According to GGA-PBEsol, Ba2AlSbO6 (Fm-3m) has a longitudinal wave velocity of the polycrystalline aggregate of 6.607 km s⁻¹, a v_t (polycrystal) of 3.878 km s⁻¹ and a θ_D from elastic constants of 550.8 K. According to MACE-MPA-0 (machine-learned potential), Na2MgH4 (I4/mmm) has a VRH shear modulus G of 23.98 GPa, an aggregate Young's modulus Y (VRH) of 59.68 GPa, an elastic stiffness c11 of 66.64 GPa, an elastic stiffness c12 of 24.50 GPa, an elastic stiffness c13 of 24.75 GPa and an elastic stiffness c33 of 68.81 GPa. At the HSE06 hybrid DFT level, SrCd2YTe4 (Imma) (Imma configuration, 62% heteroatomic pairs) (remark: doubtful: it includes the strain energy of another functional's geometry) shows a configurational energy (P2/m ordering taken as zero) of -1.360 meV atom⁻¹. According to HSE06+BSE, POF (P21) (uniaxially strained by +3.6% along [001], zero transverse strain) has an E_b (lowest direct exciton) of 1.679 eV, a lowest bright exciton energy of 3.987 eV and a refractive index at λ = 589 nm from the Bethe–Salpeter equation of 1.787. According to PET-OMAD-S (machine-learned potential), PbSn5Te6 (C2/m) has a formation energy of -0.31 eV/atom. According to DFT-LDA, MoSi2-type Ti2Pd (I4/mmm) (uniaxially strained by +1.5% along [001], zero transverse strain) has a calculated band-gap energy of 0.00 eV. According to EAM (force field), PtNi7 (P-6m2) has a VRH shear modulus G of 72.74 GPa, an aggregate Young's modulus Y (VRH) of 193.1 GPa, an elastic stiffness c11 of 314.8 GPa, an elastic stiffness c12 of 163.8 GPa, an elastic stiffness c13 of 110.1 GPa and an elastic stiffness c33 of 288.8 GPa. According to BEEF-vdW, SrTeSe2 (P4mm) (remark: without LO-TO splitting) has a highest phonon wavenumber at q = 0 (without LO–TO splitting) of 135 1/cm. At the SOGGA level, Ta3Nb3W4Mo4 (Amm2) (Amm2 configuration, 67% heteroatomic pairs) shows a calculated band-gap energy of 0.00 eV. According to GGA-PBEsol, InScAl2N4 (I-4m2) (with the lattice vectors of YScAl2N4) has a hole effective mass m_h* harmonically averaged over directions of 0.383 m_0. According to mBEEF, Ta2Se5 (Pmmn) (remark: doubtful: it includes the strain energy of another functional's geometry) has a formation energy of -0.45 eV/atom. According to WC, Cu3CoPtNi (P4mm) has a DOS near E_F (about ±0.2 eV) of 1.032 states/eV per atom, an electron spin polarization in an energy window around E_F of -57.42 % and a largest single-site spin moment (m_max) of 1.711 Bohr magnetons. According to optB88-vdW, AgCu2VSe4 (P-42m) has a hole effective mass m_h* harmonically averaged over directions of 0.690 m_0. According to GGA-PBEsol, A15 V3Ge (Pm-3n) (-1.5% uniaxial strain along [110]) has a DOS near E_F (about ±0.2 eV) of 1.488 states/eV per atom, an E(ε) − E(0) of 0.652 meV atom⁻¹ and a uniaxial stress (tension positive) of -1.798 GPa. At the PET-OMAD-S (machine-learned potential) level, Na3BiSe4 (Cmmm) (remark: without LO-TO splitting) shows a highest phonon wavenumber at q = 0 (without LO–TO splitting) of 199 1/cm. At the PET-MAD-S 1.6 (machine-learned potential) level, ordered Mo0.5W0.5Pt2 (C2/m) shows a VRH shear modulus G of 136.2 GPa, an aggregate Young's modulus Y (VRH) of 347.6 GPa, a Hill-averaged Poisson ratio of 0.276, a longitudinal wave velocity of the polycrystalline aggregate of 4.773 km s⁻¹, a v_t (polycrystal) of 2.653 km s⁻¹ and a θ_D from elastic constants of 355.4 K. At the HSE06 hybrid DFT level, La3CeCu2O8 (Amm2) shows a largest single-site spin moment (m_max) of 0.042 Bohr magnetons. According to SevenNet-0 (machine-learned potential), MgLa2SiS6 (R-3) has a VRH shear modulus G of 12.17 GPa, an aggregate Young's modulus Y (VRH) of 34.23 GPa, an elastic stiffness c11 of 105.8 GPa, an elastic stiffness c12 of 63.83 GPa, an elastic stiffness c13 of 35.38 GPa and an elastic stiffness c33 of 81.57 GPa. At the r2SCAN meta-GGA level, BaLi4Sb2 (R-3m) shows a calculated smallest direct gap of 1.515 eV. According to PET-OMat-S (machine-learned potential), RuRh4Ni5 (P3m1) ((0001) in-plane biaxial strain of +2.25%, no out-of-plane cell relaxation) has an E(ε) − E(0) of 19.23 meV atom⁻¹ and a mean in-plane stress σ_∥ (positive = tensile) of 10.12 GPa. At the HSE06 hybrid DFT level, ZnTa2O6 (C2) (ε_biax = -2.4% in the (001) plane) shows a calculated band-gap energy of 5.72 eV. In experiments on unstrained ZnTa2O6 (Pbcn), the band gap is 4.36 eV. According to HSE06 hybrid DFT, Ag4Fe2Sn2Se7S (Pm) (pressure: 4 GPa) has a magnetization M of 0.00 μ_B/atom. At the HSE06 hybrid DFT level, ordered NaSe0.5S0.5 (P63mc) shows an electron band mass of 0.43 m_0. At the r2SCAN meta-GGA level, ScPdGa (P-6m2) shows a compression modulus of 110 GPa.